We ran DFT (PBEsol) on a single Ge adatom on Cu(110) (remark: the same calculation in r2SCAN+rVV10 missed its lab check on barriers) and found that its hopping diffusion barrier in the easiest direction is 0.305 eV, its hopping diffusion barrier in the second easiest direction is 1.404 eV and its barrier for exchange with a surface atom is 0.382 eV.

When a vacant Si site near the interface between a SiO2 overlayer and Si0.75Ge0.25(110) constrained to the in-plane lattice of Si (8.7 Å into the Si0.75Ge0.25 from interface 1, at a site bonded to 4 Si, Fermi level at the VBM of Si0.75Ge0.25, against Si) is calculated with HISS (remark: one site in one model; the defect moves or rebonds away from this site; a nearby site is lower; its rebonding leaves an atom further out short of a bond; not converged with the cell's size; not checked against measurements), the formation energy (charge -3) is 7.39 eV.